Relaxed structures from a DFT study of an O vacancy near the interface of amorphous Hf0.5Zr0.5O2 on amorphous SiO2

They can include metastable forms and reference structures, such as a clean host or a free molecule. Learned potentials proposed many of the starting structures, and made any amorphous part.

A reaction's end (HHf20O149Si35Zr20, charge +1), relaxed in r2SCAN:
225
Lattice="11 0 0 0 11 0 0 0 24.4819" pbc="T T T"
O 7.042 3.739 0.05
Hf 7.993 7.382 0.092
Si 7.99 2.416 0.166
Zr 3.253 10.771 0.257
O 0.732 8.68 0.433
O 1.168 3.315 0.55
O 7.031 1.297 0.921
Hf 4.286 7.595 0.938
O 9.303 2.841 1.059
Zr 10.6 4.707 1.143
O 6.204 8.002 1.196
Hf 10.77 10.289 1.227
O 1.541 0.279 1.3
O 9.037 8.76 1.343
O 8.669 5.907 1.465
Zr 7.28 10.142 1.467
O 3.961 0.885 1.884
O 3.348 9.256 1.946
O 9.095 0.199 1.971
Zr 2.233 2.169 2.071
O 0.615 5.974 2.316
O 4.214 3.358 2.479
O 3.41 6.721 2.533
Hf 5.681 1.96 2.711
O 0.214 9.126 2.933
O 5.843 10.825 2.931
O 0.258 1.726 3.002
O 7.392 3.028 2.965
Hf 9.286 1.964 3.081
O 9.801 4.202 3.212
Hf 7.847 5.009 3.156
Hf 1.671 7.699 3.3
O 7.548 9.152 3.269
O 1.769 3.68 3.439
Zr 9.342 8.268 3.37
Zr 3.705 10.499 3.546
O 5.913 5.476 3.621
Zr 3.881 5.011 3.673
O 2.577 1.091 3.958
O 8.213 0.649 4.334
O 8.32 6.66 4.29
Zr 0.358 5.071 4.374
O 10.93 7.184 4.481
O 2.675 8.847 4.614
O 5.37 1.724 4.659
O 2.17 6.061 4.692
Zr 6.715 10.125 4.855
Hf 1.148 2.085 5
O 10.01 2.423 5.197
O 4.71 10.191 5.245
O 9.244 9.116 5.288
O 3.888 3.93 5.412
O 7.602 4.421 5.401
O 6.174 8.193 5.472
O 0.315 0.241 5.554
Zr 6.5 6.226 5.648
O 4.451 6.347 5.638
O 1.256 3.94 5.883
Zr 9.242 0.421 6.053
O 10.161 5.366 6.074
Hf 4.158 8.402 6.208
Zr 9.822 7.388 6.28
Hf 4.472 2.221 6.375
O 2.449 1.663 6.641
Zr 9.021 3.693 6.571
Hf 2.756 5.21 6.665
O 7.334 10.692 6.709
Zr 0.961 10.121 7.049
O 8.041 6.734 7.074
O 8.411 1.872 7.182
O 0.489 8.085 7.229
O 2.869 9.713 7.396
O 4.891 0.59 7.59
O 5.928 2.916 7.646
O 3.215 7.035 7.601
O 9.944 10.352 7.685
O 5.13 8.767 7.947
O 3.42 3.714 8.027
O 1.226 5.574 8.091
O 0.07 3.015 8.187
O 5.767 5.73 8.17
Zr 6.797 1.015 8.256
O 8.825 4.247 8.537
O 1.057 0.377 8.623
Zr 1.883 2.244 8.585
Hf 1.69 7.462 8.922
Hf 7.733 5.988 8.954
Hf 4.068 10.355 9.024
Hf 5.103 4.002 9.341
Zr 10.85 4.658 9.342
Hf 4.893 7.358 9.362
O 9.677 6.481 9.497
O 3.371 1.252 9.649
O 6.126 10.469 9.638
O 8.476 1.181 9.671
O 6.916 7.619 9.715
Zr 10.225 10.899 9.654
O 3.237 8.54 9.767
O 0.462 8.931 9.779
O 5.984 2.216 10.136
O 3.789 5.804 10.052
O 6.886 4.631 10.277
O 1.412 3.605 10.442
O 9.095 9.419 10.463
Hf 7.994 2.902 10.649
O 1.075 6.307 10.572
Zr 7.148 9.315 10.93
O 0.001 1.022 11.043
O 9.823 3.757 11.036
Zr 10.303 7.763 10.962
O 4.013 3.646 11.129
O 5.242 8.254 11.435
O 4.048 10.556 11.434
Hf 4.217 1.662 11.512
Hf 2.592 5.088 11.533
Hf 0.275 2.674 12.012
O 8.407 7.513 11.999
Si 4.3 9.245 12.341
O 7.406 10.643 12.389
O 2.404 1.908 12.465
O 7.958 2.236 12.471
O 0.127 7.599 12.727
O 5.513 1.465 12.973
Si 7.059 1.047 13.118
O 2.963 8.661 13.06
O 0.973 4.375 13.163
O 3.396 5.875 13.178
Si 8.105 7.284 13.556
O 5.322 9.567 13.633
Si 1.843 1.388 13.927
O 0.315 1.868 13.856
O 7.829 5.75 14.009
O 1.933 10.805 14.009
Si 10.912 7.553 14.306
Si 6.244 8.414 14.268
Si 2.27 9.303 14.395
O 9.648 4.027 14.534
Si 4.222 5.929 14.547
O 9.306 7.911 14.534
Si 0.216 4.536 14.623
O 5.31 7.161 14.611
O 7.429 0.897 14.7
O 4.962 4.493 14.722
O 0.22 6.122 14.939
O 0.914 8.627 14.948
O 2.788 2.058 15.034
Si 8.36 4.758 15.194
H 8.163 8.812 15.448
O 7.309 9.334 15.498
O 3.33 9.26 15.605
O 7.191 3.781 15.769
Si 7.774 10.979 15.927
O 0.77 3.876 15.99
O 3.435 6.196 15.957
Si 5.587 3.817 16.062
O 9.33 10.957 16.327
O 4.99 2.335 16.364
O 8.854 5.662 16.445
Si 3.431 1.915 16.505
O 0.429 1.412 16.996
O 3.126 0.445 17.071
Si 3.404 9.87 17.09
O 6.95 0.278 17.25
Si 0.996 2.933 17.277
O 5.09 4.712 17.339
Si 4.237 6.104 17.377
O 2.6 2.894 17.497
Si 10.135 0.636 17.585
O 5.397 7.221 17.597
O 4.906 9.755 17.585
Si 8.913 5.716 18.054
O 2.466 9.007 18.067
Si 6.2 10.307 18.298
O 9.26 1.749 18.382
O 10.226 6.514 18.539
O 0.272 3.423 18.647
O 3.172 6.42 18.555
O 7.663 6.48 18.636
O 8.795 4.25 18.687
O 7.041 8.975 18.665
O 10.423 10.483 18.678
Si 6.452 7.466 18.803
Si 9.768 3.079 19.17
Si 2.622 7.834 19.176
O 5.917 0.164 19.616
O 1.2 7.572 19.811
Si 10.662 7.19 19.941
Si 9.886 10.158 20.184
O 5.847 7.141 20.262
O 9.854 8.551 20.308
O 3.601 8.397 20.352
O 8.401 10.724 20.477
Si 7.001 0.474 20.771
O 7.212 2.061 20.843
O 9.662 2.912 20.785
O 10.442 6.139 21.163
O 10.896 10.892 21.223
Si 4.665 7.581 21.267
Si 8.322 2.857 21.706
O 3.876 6.311 21.876
O 7.739 4.319 22.051
O 6.331 10.986 22.146
O 5.347 8.534 22.4
O 1.016 7.522 22.622
Si 0.414 0.334 22.682
O 0.975 1.874 22.684
Si 10.635 6.605 22.712
O 5.158 4.232 22.789
O 2.555 4.126 22.889
Si 3.837 5.148 23.019
O 1.714 10.285 23.014
O 8.511 2.074 23.132
Si 6.089 9.765 23.142
Si 6.657 4.646 23.223
O 9.389 7.47 23.207
Si 1.924 2.821 23.621
O 6.752 6.187 23.603
Si 1.583 8.671 23.573
O 10.769 5.389 23.785
O 10.4 0.026 23.87
O 7.472 9.366 23.891
O 3.156 8.607 23.979
O 3.044 1.823 24.253
O 3.898 5.903 24.444
O 5.23 10.304 24.423

A reaction's end (HHf20O149Si35Zr20, charge +1), relaxed in HSE06:
225
Lattice="11 0 0 0 11 0 0 0 24.4819" pbc="T T T"
O 7.042 3.726 0.082
Hf 8.024 7.378 0.13
Si 7.997 2.411 0.199
Zr 3.283 10.774 0.265
O 0.756 8.708 0.454
O 1.198 3.306 0.564
O 7.041 1.289 0.947
Hf 4.323 7.611 0.938
O 9.309 2.843 1.087
Zr 10.625 4.689 1.156
O 6.24 8.006 1.234
O 1.588 0.27 1.312
Hf 10.797 10.312 1.259
O 9.045 8.764 1.376
O 8.711 5.891 1.491
Zr 7.291 10.124 1.487
O 3.982 0.89 1.898
O 3.388 9.266 1.943
O 9.093 0.187 1.979
Zr 2.243 2.146 2.082
O 0.654 5.933 2.317
O 4.224 3.371 2.516
O 3.441 6.715 2.521
Hf 5.687 1.959 2.72
O 0.23 9.115 2.943
O 5.858 10.819 2.939
O 0.253 1.653 2.994
O 7.403 3.025 2.984
Hf 9.293 1.942 3.091
O 9.828 4.184 3.227
Hf 7.887 4.996 3.176
Hf 1.687 7.675 3.288
O 7.573 9.167 3.298
O 1.718 3.613 3.443
Zr 9.364 8.287 3.394
Zr 3.721 10.49 3.541
O 5.954 5.498 3.629
Zr 3.951 5.037 3.685
O 2.581 1.065 3.955
O 8.342 6.675 4.304
O 8.227 0.632 4.354
Zr 0.398 5.05 4.356
O 10.951 7.157 4.458
O 2.713 8.818 4.582
O 5.375 1.705 4.663
O 2.208 6.036 4.671
Zr 6.715 10.135 4.856
Hf 1.151 2.062 4.991
O 10.017 2.394 5.197
O 4.717 10.17 5.23
O 9.297 9.094 5.305
O 3.898 3.923 5.396
O 7.627 4.438 5.401
O 6.192 8.204 5.482
O 0.314 0.227 5.587
O 4.5 6.33 5.636
Zr 6.548 6.255 5.638
O 1.269 3.926 5.872
O 10.18 5.344 6.033
Zr 9.243 0.422 6.072
Hf 4.164 8.383 6.192
Zr 9.839 7.349 6.255
Hf 4.471 2.217 6.37
Zr 9.044 3.687 6.546
O 2.455 1.658 6.636
Hf 2.764 5.184 6.654
O 7.35 10.695 6.702
O 8.069 6.731 7.087
Zr 0.937 10.101 7.067
O 8.415 1.879 7.184
O 0.478 8.068 7.219
O 2.853 9.69 7.372
O 4.905 0.576 7.566
O 5.932 2.899 7.641
O 3.204 7.017 7.567
O 9.939 10.354 7.704
O 5.12 8.747 7.947
O 3.434 3.697 8.011
O 1.231 5.552 8.091
Zr 6.799 1.014 8.235
O 0.092 3.003 8.174
O 5.792 5.725 8.207
O 8.878 4.277 8.474
O 1.062 0.352 8.629
Zr 1.885 2.222 8.561
Hf 1.692 7.436 8.898
Hf 7.768 5.966 8.973
Hf 4.047 10.341 8.984
Hf 5.126 3.987 9.326
Zr 10.858 4.629 9.332
Hf 4.909 7.345 9.367
O 9.701 6.442 9.539
O 3.384 1.256 9.606
O 6.118 10.467 9.602
O 8.458 1.102 9.672
O 3.237 8.51 9.748
Zr 10.233 10.821 9.672
O 6.936 7.592 9.761
O 0.451 8.9 9.757
O 3.807 5.787 10.042
O 5.991 2.185 10.117
O 6.937 4.564 10.253
O 1.421 3.581 10.419
O 9.11 9.36 10.549
O 1.092 6.29 10.573
Hf 7.994 2.814 10.677
Zr 7.128 9.347 10.867
O 10.985 0.976 11.023
O 9.826 3.68 10.991
Zr 10.352 7.722 10.996
O 4.027 3.627 11.106
O 5.256 8.295 11.416
O 3.995 10.547 11.356
Hf 4.22 1.645 11.478
Hf 2.606 5.065 11.511
Hf 0.293 2.626 11.979
O 8.55 7.285 12.076
Si 4.265 9.261 12.284
O 2.405 1.877 12.436
O 7.348 10.589 12.378
O 7.953 2.159 12.491
O 0.243 7.721 12.728
O 5.503 1.443 12.944
Si 7.033 0.984 13.141
O 0.967 4.341 13.115
O 3.44 5.869 13.134
O 2.971 8.657 13.061
Si 8.322 7.231 13.638
H 7.19 8.283 13.591
O 5.203 9.677 13.593
O 0.319 1.815 13.815
Si 1.858 1.389 13.913
O 2.041 10.82 14.071
O 7.741 5.899 14.294
Si 0.035 7.589 14.305
O 9.598 4.125 14.396
Si 2.366 9.312 14.431
Si 4.253 5.961 14.503
Si 5.974 8.664 14.539
Si 0.193 4.543 14.559
O 5.334 7.219 14.558
O 9.443 7.919 14.561
O 7.391 0.804 14.709
O 5.018 4.551 14.716
O 0.316 6.122 14.862
O 2.764 2.147 14.993
O 1.035 8.621 15.009
Si 8.379 4.747 15.276
O 3.456 9.256 15.639
O 6.921 9.362 15.62
O 7.182 3.798 15.834
O 0.669 3.835 15.924
O 3.43 6.239 15.882
Si 7.616 10.85 15.96
Si 5.569 3.866 16.084
O 4.91 2.414 16.389
O 9.171 10.882 16.409
Si 3.356 1.964 16.48
O 9.084 5.439 16.541
O 3.042 0.466 16.962
O 0.274 1.414 16.974
Si 3.354 9.909 17.128
Si 0.867 2.921 17.235
O 6.822 0.328 17.269
O 5.057 4.794 17.327
Si 4.176 6.164 17.331
O 2.47 2.883 17.477
Si 9.985 0.647 17.597
O 5.271 7.338 17.563
O 4.755 9.86 17.844
O 2.366 9.023 18.035
Si 8.893 5.717 18.112
O 7.565 6.538 18.327
O 9.137 1.806 18.375
Si 6.14 10.384 18.373
O 3.076 6.44 18.48
O 0.145 3.464 18.584
O 10.141 6.574 18.636
Si 6.401 7.521 18.716
O 6.978 9.033 18.682
O 10.351 10.562 18.735
O 8.699 4.334 18.904
Si 2.576 7.851 19.146
Si 9.68 3.102 19.195
O 5.931 0.238 19.699
O 1.181 7.599 19.836
Si 10.643 7.237 20.009
O 5.866 7.12 20.189
Si 9.875 10.207 20.244
O 3.61 8.366 20.295
O 9.858 8.604 20.383
O 8.399 10.764 20.578
O 9.671 2.872 20.808
Si 7.003 0.519 20.854
O 7.203 2.103 20.932
O 10.453 6.171 21.217
Si 4.693 7.571 21.208
O 10.917 10.921 21.261
Si 8.354 2.868 21.759
O 3.923 6.303 21.844
O 7.806 4.338 22.119
O 6.329 0.012 22.217
O 5.375 8.539 22.335
Si 0.452 0.356 22.709
O 1.025 1.888 22.698
O 1.046 7.528 22.663
O 5.201 4.245 22.79
Si 10.668 6.615 22.762
O 2.606 4.13 22.911
Si 3.881 5.163 23.008
O 1.744 10.299 23.035
Si 6.101 9.739 23.146
O 8.54 2.077 23.177
Si 6.689 4.648 23.258
O 9.43 7.477 23.267
Si 1.97 2.829 23.639
Si 1.605 8.69 23.596
O 6.779 6.184 23.651
O 10.804 5.39 23.822
O 10.451 0.058 23.907
O 7.477 9.341 23.905
O 3.176 8.624 23.993
O 3.075 1.822 24.278
O 3.94 5.937 24.419
O 5.238 10.246 24.44

A reaction's end (HHf20O149Si35Zr20, charge +1), relaxed in HSE06:
225
Lattice="11 0 0 0 11 0 0 0 24.4819" pbc="T T T"
O 7.037 3.715 0.083
Hf 8.009 7.367 0.127
Si 7.993 2.402 0.2
Zr 3.273 10.759 0.276
O 0.76 8.688 0.457
O 1.188 3.304 0.569
Hf 4.308 7.587 0.945
O 7.04 1.28 0.956
O 9.3 2.835 1.098
Zr 10.608 4.678 1.154
O 6.222 7.99 1.233
Hf 10.785 10.288 1.246
O 1.568 0.26 1.322
O 9.035 8.754 1.372
O 8.691 5.892 1.514
Zr 7.278 10.115 1.489
O 3.969 0.875 1.911
O 3.377 9.252 1.946
O 9.09 0.173 1.983
Zr 2.232 2.136 2.087
O 0.635 5.918 2.324
O 4.216 3.353 2.527
O 3.421 6.688 2.528
Hf 5.677 1.943 2.739
O 0.212 9.094 2.941
O 0.24 1.657 3.017
O 7.389 3.015 3.003
O 5.843 10.803 2.952
Hf 9.273 1.928 3.097
O 9.81 4.172 3.236
Hf 7.871 4.989 3.199
Hf 1.665 7.655 3.287
O 7.55 9.139 3.29
Zr 9.342 8.265 3.384
O 1.725 3.611 3.452
Zr 3.708 10.475 3.547
Zr 3.918 5.008 3.7
O 5.931 5.468 3.667
O 2.561 1.046 3.964
O 8.325 6.66 4.325
O 8.198 0.613 4.353
Zr 0.373 5.03 4.365
O 10.931 7.142 4.459
O 2.708 8.795 4.575
O 5.352 1.694 4.68
O 2.179 6.017 4.685
Zr 6.7 10.096 4.864
Hf 1.129 2.036 4.997
O 9.989 2.373 5.211
O 4.701 10.16 5.244
O 9.256 9.086 5.293
O 3.885 3.899 5.423
O 7.617 4.423 5.441
O 6.153 8.172 5.493
O 0.291 0.211 5.628
O 4.451 6.319 5.648
Zr 6.501 6.219 5.67
O 1.248 3.897 5.878
O 10.16 5.33 6.047
Zr 9.209 0.407 6.073
Zr 9.812 7.344 6.24
Hf 4.12 8.38 6.191
Hf 4.456 2.182 6.394
Zr 9.038 3.663 6.58
O 2.429 1.618 6.654
Hf 2.737 5.169 6.659
O 7.317 10.675 6.712
O 8.055 6.73 7.091
Zr 0.896 10.123 7.142
O 8.374 1.86 7.189
O 0.432 8.081 7.232
O 2.816 9.708 7.38
O 4.896 0.541 7.621
O 3.163 7.003 7.587
O 5.903 2.861 7.67
O 9.879 10.352 7.718
O 3.402 3.67 8.016
O 5.087 8.748 7.952
O 1.182 5.536 8.084
O 5.771 5.699 8.148
O 0.051 3.003 8.169
Zr 6.786 0.967 8.279
O 8.828 4.249 8.528
Zr 1.855 2.224 8.555
O 0.972 0.381 8.726
Hf 1.604 7.413 8.913
Hf 7.728 5.971 8.953
Hf 4.044 10.287 9.015
Hf 5.074 3.955 9.342
Hf 4.821 7.278 9.299
Zr 10.833 4.618 9.365
O 3.344 1.218 9.612
O 9.634 6.413 9.621
O 8.426 1.173 9.681
O 6.899 7.596 9.744
O 3.143 8.471 9.706
O 6.145 10.395 9.739
Zr 10.129 10.832 9.691
O 0.344 8.884 9.778
O 3.774 5.695 10.008
O 5.953 2.176 10.142
O 6.863 4.596 10.25
O 1.393 3.503 10.403
O 8.971 9.395 10.535
Hf 7.967 2.904 10.647
O 1.052 6.234 10.575
O 9.829 3.666 11.013
Zr 10.234 7.756 11.032
Zr 7.023 9.155 11.043
O 3.987 3.569 11.149
O 10.683 0.86 11.25
O 5.084 8.083 11.255
O 3.974 10.457 11.32
Hf 4.191 1.583 11.455
Hf 2.571 5.03 11.535
Hf 0.284 2.567 11.982
O 8.401 7.564 12.154
Si 4.305 9.151 12.207
H 8.717 0.002 12.284
O 2.361 1.76 12.419
O 7.841 2.394 12.52
O 7.782 10.816 12.452
O 0.218 7.737 12.705
O 5.509 1.25 12.898
O 0.989 4.285 13.079
O 3.409 5.886 13.107
O 5.693 9.475 13.098
Si 7.065 1.168 13.21
O 3.11 8.688 13.161
O 0.312 1.84 13.85
Si 8.197 7.393 13.768
Si 1.826 1.33 13.926
O 1.886 10.753 14.077
O 7.87 5.861 14.193
Si 0.037 7.555 14.292
Si 6.335 8.537 14.332
O 9.628 4.022 14.408
Si 0.205 4.484 14.533
Si 4.261 6.042 14.461
O 5.264 7.334 14.467
Si 2.387 9.303 14.484
O 9.489 7.946 14.597
O 5.037 4.629 14.674
O 7.398 1.012 14.766
O 0.301 6.065 14.782
O 2.791 2.049 14.977
O 1.118 8.49 15.02
Si 8.418 4.743 15.229
O 6.831 9.557 15.498
O 3.482 9.383 15.66
O 7.19 3.834 15.797
O 0.716 3.826 15.908
O 3.44 6.29 15.852
Si 5.581 3.926 16.038
Si 7.571 10.948 15.959
O 4.925 2.469 16.324
O 9.135 10.946 16.398
Si 3.389 1.985 16.477
O 9.107 5.43 16.515
O 0.29 1.418 16.981
O 3.115 0.522 17.067
Si 0.89 2.928 17.23
Si 3.384 9.952 17.173
O 6.79 0.381 17.293
O 5.06 4.828 17.293
Si 4.193 6.208 17.294
O 2.496 2.92 17.45
O 5.308 7.359 17.527
Si 9.982 0.666 17.59
O 4.76 9.837 17.928
O 2.364 9.055 18.04
Si 8.91 5.72 18.081
O 7.585 6.543 18.31
O 9.154 1.822 18.389
Si 6.159 10.391 18.386
O 3.102 6.477 18.454
O 0.169 3.474 18.579
O 10.157 6.575 18.616
O 7.03 9.048 18.64
Si 6.428 7.542 18.684
O 10.339 10.562 18.716
O 8.721 4.348 18.896
Si 2.583 7.87 19.136
Si 9.703 3.12 19.196
O 5.956 0.216 19.732
O 1.193 7.585 19.828
Si 10.653 7.231 19.993
O 5.878 7.162 20.161
Si 9.891 10.204 20.232
O 3.6 8.371 20.307
O 9.875 8.601 20.372
O 8.424 10.76 20.604
O 9.691 2.893 20.813
Si 7.03 0.516 20.875
O 7.227 2.102 20.936
O 10.451 6.169 21.208
Si 4.703 7.579 21.192
O 10.945 10.913 21.244
Si 8.373 2.874 21.762
O 3.953 6.297 21.834
O 7.812 4.338 22.126
O 6.355 0.025 22.246
O 5.378 8.547 22.328
Si 0.458 0.343 22.702
O 1.028 1.876 22.706
O 1.039 7.515 22.665
O 5.2 4.227 22.788
Si 10.656 6.608 22.755
O 2.606 4.121 22.91
Si 3.885 5.155 22.996
O 1.748 10.285 23.042
Si 6.097 9.742 23.15
O 8.554 2.08 23.183
Si 6.686 4.635 23.258
O 9.418 7.468 23.266
Si 1.967 2.823 23.645
Si 1.607 8.673 23.596
O 6.768 6.171 23.654
O 10.784 5.384 23.822
O 10.448 0.033 23.892
O 7.466 9.332 23.919
O 3.177 8.608 23.997
O 3.064 1.817 24.3
O 3.934 5.924 24.411
O 5.229 10.249 24.442

A reaction's end (HHf20O149Si35Zr20, charge +1), relaxed in r2SCAN:
225
Lattice="11 0 0 0 11 0 0 0 24.4819" pbc="T T T"
O 7.057 3.752 0.069
Hf 8.012 7.387 0.096
Si 8.004 2.426 0.179
Zr 3.267 10.774 0.258
O 0.754 8.693 0.436
O 1.198 3.326 0.553
O 7.044 1.303 0.929
Hf 4.309 7.601 0.943
O 9.317 2.854 1.076
Zr 10.626 4.707 1.147
O 6.226 7.995 1.218
Hf 10.787 10.299 1.228
O 1.566 0.282 1.31
O 9.056 8.776 1.337
O 8.693 5.926 1.487
Zr 7.29 10.14 1.462
O 3.985 0.882 1.887
O 9.11 0.206 1.973
O 3.34 9.245 1.969
Zr 2.26 2.175 2.068
O 0.636 5.981 2.317
O 4.236 3.355 2.483
O 3.433 6.717 2.539
Hf 5.701 1.957 2.719
O 0.226 9.128 2.933
O 5.859 10.819 2.936
O 0.276 1.742 2.996
O 7.409 3.029 2.978
Hf 9.301 1.964 3.08
O 9.819 4.208 3.222
Hf 7.867 5.012 3.162
Hf 1.694 7.709 3.293
O 7.564 9.141 3.262
O 1.797 3.691 3.438
Zr 9.358 8.257 3.351
Zr 3.721 10.502 3.546
O 5.93 5.468 3.64
Zr 3.89 5.006 3.678
O 2.595 1.095 3.958
O 8.216 0.644 4.332
O 8.338 6.657 4.306
Zr 0.377 5.082 4.371
O 10.945 7.188 4.477
O 2.665 8.856 4.637
O 5.372 1.715 4.665
O 2.187 6.065 4.697
Zr 6.734 10.106 4.85
Hf 1.161 2.087 4.991
O 10.021 2.411 5.193
O 4.728 10.172 5.24
O 9.25 9.116 5.273
O 3.9 3.926 5.422
O 7.622 4.412 5.417
O 0.321 0.238 5.524
O 6.188 8.177 5.479
O 4.456 6.342 5.649
Zr 6.505 6.21 5.653
O 1.262 3.939 5.879
Zr 9.252 0.415 6.041
O 10.172 5.367 6.071
Hf 4.165 8.393 6.204
Zr 9.819 7.386 6.261
Hf 4.471 2.209 6.379
O 2.452 1.653 6.637
Zr 9.053 3.68 6.565
Hf 2.76 5.2 6.672
O 7.348 10.677 6.71
Zr 0.986 10.1 6.992
O 8.055 6.72 7.082
O 8.418 1.864 7.174
O 0.488 8.077 7.226
O 2.887 9.708 7.382
O 4.903 0.572 7.592
O 3.216 7.025 7.62
O 5.927 2.897 7.659
O 9.963 10.331 7.662
O 5.133 8.755 7.95
O 3.411 3.693 8.029
O 1.214 5.573 8.088
Zr 6.814 0.998 8.248
O 0.074 3.009 8.17
O 5.767 5.708 8.164
O 8.827 4.221 8.541
O 1.08 0.335 8.581
Zr 1.872 2.216 8.596
Hf 7.742 5.945 8.94
Hf 1.661 7.452 8.929
Hf 4.076 10.34 9.015
Hf 5.092 3.977 9.342
Hf 4.858 7.321 9.333
Zr 10.858 4.647 9.351
O 3.379 1.232 9.65
O 9.644 6.447 9.574
O 6.166 10.433 9.633
Zr 10.251 10.867 9.622
O 8.486 1.17 9.666
O 6.931 7.61 9.681
O 3.21 8.53 9.758
O 0.412 8.908 9.793
O 3.778 5.769 10.037
O 5.99 2.191 10.15
O 6.881 4.611 10.272
O 1.414 3.587 10.421
O 9.081 9.468 10.544
Hf 8.004 2.895 10.624
O 1.064 6.288 10.578
O 0.059 1.03 10.947
Zr 7.152 9.209 10.866
O 9.829 3.73 11.024
Zr 10.28 7.756 11.027
O 4.007 3.621 11.125
O 5.216 8.185 11.35
O 4.099 10.527 11.417
Hf 4.223 1.65 11.514
Hf 2.581 5.068 11.54
Hf 0.278 2.643 12
O 8.389 7.6 12.102
Si 4.295 9.17 12.275
O 2.404 1.868 12.436
O 8.009 2.254 12.476
O 7.232 10.712 12.479
O 0.205 7.662 12.725
O 5.503 1.583 13.028
H 6.439 10.257 12.965
O 1.001 4.333 13.119
O 3.405 5.88 13.145
O 3 8.628 13.067
Si 7.049 1.216 13.228
O 5.389 9.507 13.504
Si 8.134 7.395 13.706
O 0.309 1.788 13.809
Si 1.854 1.36 13.909
O 2.019 10.786 14.019
O 7.845 5.838 14.111
Si 10.981 7.569 14.314
O 9.644 4.042 14.406
Si 2.358 9.286 14.424
Si 4.218 5.955 14.527
Si 6.266 8.46 14.47
Si 0.214 4.53 14.571
O 5.27 7.204 14.616
O 9.418 7.94 14.567
O 4.969 4.525 14.697
O 7.426 0.937 14.763
O 0.295 6.107 14.871
O 2.767 2.107 14.991
O 1.023 8.593 14.984
Si 8.395 4.749 15.187
O 3.45 9.268 15.611
O 6.905 9.46 15.597
O 7.185 3.804 15.753
O 0.723 3.832 15.928
O 3.381 6.19 15.913
Si 5.577 3.858 16.05
Si 7.626 10.892 15.974
O 4.941 2.391 16.362
O 9.198 10.911 16.378
Si 3.385 1.944 16.475
O 9.048 5.473 16.474
O 3.057 0.455 16.975
O 0.318 1.408 16.979
Si 3.382 9.892 17.105
Si 0.914 2.918 17.24
O 6.878 0.36 17.32
O 5.084 4.78 17.31
Si 4.17 6.137 17.341
O 2.519 2.881 17.477
Si 10.012 0.646 17.581
O 5.251 7.328 17.577
O 4.79 9.858 17.808
O 2.398 8.992 18.009
Si 8.889 5.72 18.054
O 7.555 6.521 18.324
O 9.173 1.803 18.374
Si 6.162 10.379 18.373
O 3.083 6.4 18.515
O 0.187 3.468 18.587
O 10.141 6.577 18.584
Si 6.397 7.513 18.715
O 6.995 9.021 18.682
O 10.351 10.539 18.712
O 8.723 4.33 18.847
Si 2.582 7.834 19.136
Si 9.71 3.111 19.176
O 5.915 0.204 19.719
O 1.171 7.608 19.815
Si 10.633 7.231 19.968
O 5.87 7.116 20.198
Si 9.867 10.195 20.222
O 3.604 8.37 20.292
O 9.838 8.59 20.366
O 8.396 10.762 20.577
O 9.686 2.896 20.795
Si 7.001 0.525 20.852
O 7.212 2.112 20.9
O 10.445 6.16 21.18
Si 4.692 7.582 21.204
O 10.918 10.913 21.235
Si 8.36 2.882 21.732
O 3.919 6.324 21.863
O 7.802 4.351 22.093
O 6.336 0.057 22.24
O 5.368 8.571 22.322
O 1.047 7.518 22.635
Si 0.44 0.352 22.687
O 1.009 1.888 22.69
Si 10.66 6.611 22.724
O 5.193 4.243 22.786
O 2.593 4.138 22.892
Si 3.874 5.165 23.008
O 1.738 10.295 23.022
Si 6.093 9.764 23.141
O 8.547 2.092 23.156
Si 6.686 4.66 23.235
O 9.425 7.479 23.237
Si 1.958 2.836 23.622
O 6.763 6.203 23.614
Si 1.606 8.678 23.575
O 10.792 5.388 23.794
O 10.43 0.048 23.881
O 7.476 9.352 23.888
O 3.179 8.615 23.984
O 3.07 1.831 24.264
O 3.928 5.919 24.437
O 5.239 10.253 24.454
